Within r2SCAN+rVV10, LaKF<sub>4</sub> (space group I4<sub>1</sub>/amd, No. 141) is found to have a density of 4.20 g/cm³ and a cohesive energy per atom of 5.48 eV per atom.